DFT results

PBE run on copper selenate (CuSeO4) (space group No. 63) finished: magnetization M = 0.17 μB per atom
PBEsol run on rutile copper(II) fluoride (space group No. 136), biaxial ε∥ = -2.4%, (001) plane finished: magnetization M = 0.33 μB per atom